First-principles data

We ran SevenNet-0 (machine-learned potential) on MgCd2O3 (Imm2) and found that its volume is 15 Å³/atom.